Compound; Case; Theory; Result
product adduct in the gas-phase ligand-exchange reaction of ReF6 with Al(CH3)2Cl to give ReClF5 and Al(CH3)2F; multiplicity: doublet; ωB97X-D3(BJ); "Re-F distance (bond that the reaction breaks) 2.08 Å; Re-F Mayer bond order (bond that the reaction breaks) 0.47; Al-Cl distance (bond that the reaction breaks) 3.84 Å; Al-Cl Mayer bond order (bond that the reaction breaks) 0.00; Re-Cl distance (bond that the reaction forms) 2.23 Å; Re-Cl Mayer bond order (bond that the reaction forms) 1.26"
gas-phase ligand exchange via proton transfer ReF6 + CH3CH(CH3)OH → Re(CH3CH(CH3)O)F5 + HF; -; ωB97X-D3(BJ); "Re-F distance (reacting bond in the first reactant) 1.82 Å; Re-F Mayer bond order (reacting bond in the first reactant) 1.07; Hirshfeld charge on the Re in the first reactant 0.92 e; H-O distance (reacting bond in the second reactant) 0.96 Å; H-O Mayer bond order (reacting bond in the second reactant) 0.98"
gas-phase ligand-exchange reaction ReF6 + Zn(C2H5)2 → Re(C2H5)F5 + Zn(C2H5)F; -; ωB97X-D3(BJ); "Re-F distance (reacting bond in the first reactant) 1.82 Å; Re-F Mayer bond order (reacting bond in the first reactant) 1.07; Hirshfeld charge on the Re in the first reactant 0.92 e; Zn-C distance (reacting bond in the second reactant) 1.96 Å; Zn-C Mayer bond order (reacting bond in the second reactant) 0.97; Hirshfeld charge on the Zn in the second reactant 0.48 e"